Relaxed structures from a DFT study of atomic H adsorbed on Si-terminated NiSi2(111) precovered with 13.0 Ni per nm²

They can include metastable forms and reference structures, such as a clean host or a free molecule. Learned potentials proposed many of the starting structures, and made any amorphous part.

A slab (HNi51Si72), relaxed in rev-vdW-DF2 with the first 54 atoms held:
124
Lattice="11.5344 0 0 -5.7672 9.9891 0 0 0 27.5" pbc="T T F"
Si 0 2.22 6
Si 3.845 2.22 6
Si 7.69 2.22 6
Si -1.922 5.55 6
Si 1.922 5.55 6
Si 5.767 5.55 6
Si -3.845 8.879 6
Si 0 8.879 6
Si 3.845 8.879 6
Ni 1.922 1.11 6.785
Ni 5.767 1.11 6.785
Ni 9.612 1.11 6.785
Ni 0 4.44 6.785
Ni 3.845 4.44 6.785
Ni 7.69 4.44 6.785
Ni -1.922 7.769 6.785
Ni 1.922 7.769 6.785
Ni 5.767 7.769 6.785
Si 0 0 7.57
Si 3.845 0 7.57
Si 7.69 0 7.57
Si -1.922 3.33 7.57
Si 1.922 3.33 7.57
Si 5.767 3.33 7.57
Si -3.845 6.659 7.57
Si 0 6.659 7.57
Si 3.845 6.659 7.57
Si 1.922 1.11 9.139
Si 5.767 1.11 9.139
Si 9.612 1.11 9.139
Si 0 4.44 9.139
Si 3.845 4.44 9.139
Si 7.69 4.44 9.139
Si -1.922 7.769 9.139
Si 1.922 7.769 9.139
Si 5.767 7.769 9.139
Ni 0 0 9.924
Ni 3.845 0 9.924
Ni 7.69 0 9.924
Ni -1.922 3.33 9.924
Ni 1.922 3.33 9.924
Ni 5.767 3.33 9.924
Ni -3.845 6.659 9.924
Ni 0 6.659 9.924
Ni 3.845 6.659 9.924
Si 0 2.22 10.709
Si 3.845 2.22 10.709
Si 7.69 2.22 10.709
Si -1.922 5.55 10.709
Si 1.922 5.55 10.709
Si 5.767 5.55 10.709
Si -3.845 8.879 10.709
Si 0 8.879 10.709
Si 3.845 8.879 10.709
Si -1.909 3.327 12.285
Si 1.932 3.323 12.284
Si 5.778 3.32 12.287
Si -3.835 6.654 12.287
Si 0.013 6.653 12.287
Si 3.86 6.653 12.288
Si -5.755 9.984 12.29
Si -1.91 9.982 12.286
Si 1.938 9.986 12.288
Ni 0.008 2.22 13.041
Ni 3.853 2.208 13.034
Ni 7.705 2.219 13.04
Ni -1.909 5.544 13.036
Ni 1.934 5.542 13.035
Ni 5.779 5.541 13.041
Ni -3.834 8.873 13.038
Ni 0.014 8.876 13.034
Ni 3.861 8.871 13.043
Si 1.927 1.105 13.924
Si 5.779 1.111 13.91
Si 9.623 1.102 13.929
Si 0.009 4.44 13.93
Si 3.855 4.424 13.918
Si 7.706 4.439 13.928
Si -1.909 7.763 13.916
Si 1.935 7.764 13.919
Si 5.781 7.763 13.933
Si 0.004 2.222 15.392
Si 3.851 2.197 15.391
Si 7.71 2.225 15.395
Si -1.898 5.55 15.397
Si 1.952 5.541 15.38
Si 5.768 5.536 15.387
Si -3.826 8.879 15.392
Si 0.012 8.89 15.382
Si 3.861 8.864 15.401
Ni 1.92 1.105 16.167
Ni 5.786 1.118 16.152
Ni 9.628 1.102 16.172
Ni 0.021 4.45 16.178
Ni 3.855 4.407 16.161
Ni 7.725 4.46 16.173
Ni -1.895 7.754 16.155
Ni 1.923 7.759 16.159
Ni 5.8 7.752 16.182
Ni 3.955 2.124 17.616
Ni 7.587 2.13 17.614
Ni 0.005 2.326 17.608
Ni 1.86 5.47 17.595
Ni 5.745 5.623 17.601
Ni -3.906 8.821 17.612
Ni 3.954 8.799 17.62
Ni -0.001 9.027 17.603
Ni -1.802 5.451 17.667
Si 0.053 6.774 17.842
Si -3.81 6.611 17.945
Si 0.016 0.062 18.07
Si 9.529 3.237 18.055
Si 2.004 3.27 18.064
Si 5.765 3.374 18.103
Si 3.786 6.604 18.132
Si 2.007 9.93 18.12
Si -1.986 9.924 18.159
Ni 1.924 1.102 18.692
Ni 9.628 1.083 18.694
Ni 3.849 4.411 18.692
Ni 7.679 4.424 18.664
Ni -1.895 7.686 18.667
Ni 1.919 7.754 18.675
H -1.469 6.165 19.136

A slab (HNi51Si72), relaxed in rev-vdW-DF2 with the first 54 atoms held:
124
Lattice="11.5344 0 0 -5.7672 9.9891 0 0 0 27.5" pbc="T T F"
Si 0 2.22 6
Si 3.845 2.22 6
Si 7.69 2.22 6
Si -1.922 5.55 6
Si 1.922 5.55 6
Si 5.767 5.55 6
Si -3.845 8.879 6
Si 0 8.879 6
Si 3.845 8.879 6
Ni 1.922 1.11 6.785
Ni 5.767 1.11 6.785
Ni 9.612 1.11 6.785
Ni 0 4.44 6.785
Ni 3.845 4.44 6.785
Ni 7.69 4.44 6.785
Ni -1.922 7.769 6.785
Ni 1.922 7.769 6.785
Ni 5.767 7.769 6.785
Si 0 0 7.57
Si 3.845 0 7.57
Si 7.69 0 7.57
Si -1.922 3.33 7.57
Si 1.922 3.33 7.57
Si 5.767 3.33 7.57
Si -3.845 6.659 7.57
Si 0 6.659 7.57
Si 3.845 6.659 7.57
Si 1.922 1.11 9.139
Si 5.767 1.11 9.139
Si 9.612 1.11 9.139
Si 0 4.44 9.139
Si 3.845 4.44 9.139
Si 7.69 4.44 9.139
Si -1.922 7.769 9.139
Si 1.922 7.769 9.139
Si 5.767 7.769 9.139
Ni 0 0 9.924
Ni 3.845 0 9.924
Ni 7.69 0 9.924
Ni -1.922 3.33 9.924
Ni 1.922 3.33 9.924
Ni 5.767 3.33 9.924
Ni -3.845 6.659 9.924
Ni 0 6.659 9.924
Ni 3.845 6.659 9.924
Si 0 2.22 10.709
Si 3.845 2.22 10.709
Si 7.69 2.22 10.709
Si -1.922 5.55 10.709
Si 1.922 5.55 10.709
Si 5.767 5.55 10.709
Si -3.845 8.879 10.709
Si 0 8.879 10.709
Si 3.845 8.879 10.709
Si -1.91 3.321 12.287
Si 1.933 3.325 12.284
Si 5.78 3.323 12.286
Si 0.009 6.649 12.285
Si -3.835 6.653 12.287
Si 3.855 6.651 12.29
Si -5.754 9.979 12.288
Si -1.909 9.984 12.287
Si 1.932 9.977 12.288
Ni 0.013 2.213 13.035
Ni 3.859 2.219 13.033
Ni 7.699 2.209 13.034
Ni -1.91 5.54 13.036
Ni 1.926 5.542 13.04
Ni 5.778 5.543 13.038
Ni -3.832 8.873 13.041
Ni 0.008 8.866 13.04
Ni 3.861 8.869 13.043
Si 1.941 1.109 13.918
Si 5.772 1.099 13.909
Si 9.623 1.102 13.92
Si 0.005 4.431 13.929
Si 3.851 4.438 13.924
Si 7.702 4.431 13.916
Si -1.914 7.755 13.928
Si 1.935 7.764 13.929
Si 5.779 7.76 13.933
Si 0.023 2.198 15.379
Si 3.868 2.226 15.391
Si 7.685 2.204 15.381
Si -1.91 5.528 15.397
Si 1.923 5.545 15.391
Si 5.776 5.533 15.392
Si -3.834 8.884 15.388
Si 0.006 8.858 15.394
Si 3.865 8.874 15.402
Ni 1.957 1.117 16.161
Ni 5.77 1.089 16.151
Ni 9.621 1.117 16.159
Ni 0.002 4.416 16.177
Ni 3.847 4.443 16.167
Ni 7.717 4.422 16.155
Ni -1.923 7.728 16.173
Ni 1.937 7.758 16.172
Ni 5.796 7.75 16.183
Ni 7.559 2.145 17.603
Ni 3.985 2.172 17.616
Ni 0.038 2.313 17.595
Ni 1.834 5.491 17.608
Ni 5.788 5.631 17.613
Ni 3.969 8.825 17.621
Ni -3.92 8.86 17.602
Ni 0.027 9.014 17.614
Ni -1.776 5.492 17.667
Si 9.538 3.224 17.835
Si -3.783 6.652 17.945
Si 0.019 0.078 18.134
Si 2.017 3.288 18.061
Si 3.8 6.614 18.069
Si 0.039 6.777 18.052
Si 2.016 9.945 18.124
Si -1.961 9.968 18.104
Si 5.793 3.417 18.162
Ni 1.949 1.121 18.692
Ni 9.624 1.121 18.675
Ni 3.853 4.442 18.692
Ni 7.777 4.456 18.666
Ni -1.913 7.785 18.665
Ni 1.954 7.768 18.694
H -2.228 4.855 19.138

A slab (HNi51Si72), relaxed in rev-vdW-DF2 with the first 54 atoms held:
124
Lattice="11.5344 0 0 -5.7672 9.9891 0 0 0 27.5" pbc="T T F"
Si 0 2.22 6
Si 3.845 2.22 6
Si 7.69 2.22 6
Si -1.922 5.55 6
Si 1.922 5.55 6
Si 5.767 5.55 6
Si -3.845 8.879 6
Si 0 8.879 6
Si 3.845 8.879 6
Ni 1.922 1.11 6.785
Ni 5.767 1.11 6.785
Ni 9.612 1.11 6.785
Ni 0 4.44 6.785
Ni 3.845 4.44 6.785
Ni 7.69 4.44 6.785
Ni -1.922 7.769 6.785
Ni 1.922 7.769 6.785
Ni 5.767 7.769 6.785
Si 0 0 7.57
Si 3.845 0 7.57
Si 7.69 0 7.57
Si -1.922 3.33 7.57
Si 1.922 3.33 7.57
Si 5.767 3.33 7.57
Si -3.845 6.659 7.57
Si 0 6.659 7.57
Si 3.845 6.659 7.57
Si 1.922 1.11 9.139
Si 5.767 1.11 9.139
Si 9.612 1.11 9.139
Si 0 4.44 9.139
Si 3.845 4.44 9.139
Si 7.69 4.44 9.139
Si -1.922 7.769 9.139
Si 1.922 7.769 9.139
Si 5.767 7.769 9.139
Ni 0 0 9.924
Ni 3.845 0 9.924
Ni 7.69 0 9.924
Ni -1.922 3.33 9.924
Ni 1.922 3.33 9.924
Ni 5.767 3.33 9.924
Ni -3.845 6.659 9.924
Ni 0 6.659 9.924
Ni 3.845 6.659 9.924
Si 0 2.22 10.709
Si 3.845 2.22 10.709
Si 7.69 2.22 10.709
Si -1.922 5.55 10.709
Si 1.922 5.55 10.709
Si 5.767 5.55 10.709
Si -3.845 8.879 10.709
Si 0 8.879 10.709
Si 3.845 8.879 10.709
Si -1.912 3.321 12.286
Si 1.931 3.322 12.286
Si 5.78 3.323 12.287
Si 0.011 6.649 12.288
Si -3.831 6.651 12.287
Si 3.856 6.654 12.288
Si -5.754 9.981 12.287
Si -1.908 9.981 12.287
Si 1.932 9.984 12.287
Ni 0.008 2.213 13.036
Ni 3.857 2.211 13.038
Ni 7.699 2.212 13.037
Ni -1.91 5.535 13.043
Ni 1.934 5.541 13.04
Ni 5.778 5.549 13.04
Ni -3.829 8.87 13.037
Ni 0.011 8.871 13.039
Ni 3.856 8.873 13.039
Si 1.929 1.105 13.921
Si 5.779 1.104 13.925
Si 9.62 1.105 13.937
Si 0.012 4.431 13.93
Si 3.857 4.433 13.922
Si 7.698 4.432 13.928
Si -1.909 7.751 13.927
Si 1.934 7.764 13.925
Si 5.777 7.772 13.923
Si 0.002 2.216 15.389
Si 3.852 2.208 15.39
Si 7.703 2.212 15.394
Si -1.909 5.521 15.408
Si 1.948 5.549 15.393
Si 5.772 5.564 15.389
Si -3.824 8.867 15.384
Si 0.006 8.866 15.39
Si 3.849 8.881 15.394
Ni 1.928 1.097 16.162
Ni 5.775 1.096 16.171
Ni 9.627 1.102 16.188
Ni 0.04 4.431 16.177
Ni 3.871 4.425 16.165
Ni 7.677 4.433 16.168
Ni -1.904 7.736 16.168
Ni 1.933 7.768 16.168
Ni 5.781 7.791 16.17
Ni 3.957 2.162 17.609
Ni 7.602 2.156 17.614
Ni 0.015 2.333 17.605
Ni -1.793 5.456 17.64
Ni 1.851 5.496 17.612
Ni 5.776 5.69 17.604
Ni -3.898 8.814 17.598
Ni 3.95 8.842 17.619
Ni 0.013 8.986 17.608
Si 0.033 0.059 18.004
Si 5.772 3.428 18.032
Si 2.012 3.295 18.083
Si -3.744 6.616 18.07
Si 3.795 6.639 18.116
Si 0.019 6.729 18.078
Si 2.004 9.944 18.061
Si -1.963 9.95 18.117
Si 9.541 3.264 18.184
Ni 1.936 1.107 18.667
Ni 9.652 1.112 18.731
Ni 7.68 4.447 18.671
Ni 3.864 4.45 18.684
Ni -1.896 7.763 18.69
Ni 1.932 7.771 18.695
H 9.803 2.339 19.691

A slab (HNi51Si72), relaxed in rev-vdW-DF2 with the first 54 atoms held:
124
Lattice="11.5344 0 0 -5.7672 9.9891 0 0 0 27.5" pbc="T T F"
Si 0 2.22 6
Si 3.845 2.22 6
Si 7.69 2.22 6
Si -1.922 5.55 6
Si 1.922 5.55 6
Si 5.767 5.55 6
Si -3.845 8.879 6
Si 0 8.879 6
Si 3.845 8.879 6
Ni 1.922 1.11 6.785
Ni 5.767 1.11 6.785
Ni 9.612 1.11 6.785
Ni 0 4.44 6.785
Ni 3.845 4.44 6.785
Ni 7.69 4.44 6.785
Ni -1.922 7.769 6.785
Ni 1.922 7.769 6.785
Ni 5.767 7.769 6.785
Si 0 0 7.57
Si 3.845 0 7.57
Si 7.69 0 7.57
Si -1.922 3.33 7.57
Si 1.922 3.33 7.57
Si 5.767 3.33 7.57
Si -3.845 6.659 7.57
Si 0 6.659 7.57
Si 3.845 6.659 7.57
Si 1.922 1.11 9.139
Si 5.767 1.11 9.139
Si 9.612 1.11 9.139
Si 0 4.44 9.139
Si 3.845 4.44 9.139
Si 7.69 4.44 9.139
Si -1.922 7.769 9.139
Si 1.922 7.769 9.139
Si 5.767 7.769 9.139
Ni 0 0 9.924
Ni 3.845 0 9.924
Ni 7.69 0 9.924
Ni -1.922 3.33 9.924
Ni 1.922 3.33 9.924
Ni 5.767 3.33 9.924
Ni -3.845 6.659 9.924
Ni 0 6.659 9.924
Ni 3.845 6.659 9.924
Si 0 2.22 10.709
Si 3.845 2.22 10.709
Si 7.69 2.22 10.709
Si -1.922 5.55 10.709
Si 1.922 5.55 10.709
Si 5.767 5.55 10.709
Si -3.845 8.879 10.709
Si 0 8.879 10.709
Si 3.845 8.879 10.709
Si -1.912 3.325 12.29
Si 1.934 3.325 12.289
Si 5.779 3.32 12.283
Si -3.835 6.653 12.287
Si 0.011 6.653 12.285
Si 3.856 6.652 12.288
Si -5.756 9.982 12.28
Si -1.906 9.982 12.29
Si 1.928 9.983 12.288
Ni 0.011 2.204 13.032
Ni 3.864 2.217 13.042
Ni 7.692 2.217 13.043
Ni -1.907 5.549 13.04
Ni 1.929 5.549 13.04
Ni 5.778 5.534 13.035
Ni -3.839 8.877 13.035
Ni 0.011 8.864 13.043
Ni 3.861 8.878 13.034
Si 1.944 1.11 13.92
Si 5.776 1.086 13.931
Si 9.612 1.11 13.919
Si 0.009 4.425 13.899
Si 3.844 4.44 13.926
Si 7.71 4.441 13.926
Si -1.919 7.769 13.934
Si 1.939 7.769 13.932
Si 5.776 7.752 13.906
Si 0.012 2.164 15.382
Si 3.882 2.228 15.397
Si 7.673 2.227 15.395
Si 5.778 5.522 15.385
Si -1.896 5.567 15.407
Si 1.916 5.567 15.405
Si 0.011 8.82 15.414
Si -3.862 8.892 15.38
Si 3.883 8.893 15.379
Ni 0.013 4.364 16.132
Ni 5.779 7.732 16.145
Ni 1.976 1.113 16.165
Ni 5.78 1.053 16.176
Ni 9.585 1.117 16.163
Ni 3.823 4.458 16.169
Ni 7.736 4.451 16.168
Ni -1.96 7.787 16.18
Ni 1.987 7.785 16.178
Ni 3.994 2.171 17.616
Ni 7.564 2.168 17.614
Ni 0.015 2.285 17.602
H 0.013 5.282 17.576
Ni 5.782 5.642 17.602
Ni -3.974 8.819 17.595
Ni 3.996 8.823 17.595
Ni 0.014 8.947 17.647
Ni -1.701 5.513 17.659
Ni 1.725 5.51 17.657
Si 3.767 6.6 17.947
Si 9.543 3.264 18.035
Si -3.739 6.6 17.96
Si -1.994 9.94 17.982
Si 2.019 9.941 17.991
Si 2.017 3.265 18.051
Si 0.013 0.067 18.207
Si 5.78 3.429 18.216
Si 0.012 6.857 18.608
Ni 1.952 1.097 18.684
Ni 9.608 1.1 18.684
Ni 3.824 4.457 18.671
Ni 7.737 4.454 18.669
Ni -1.972 7.789 18.706
Ni 1.998 7.786 18.703
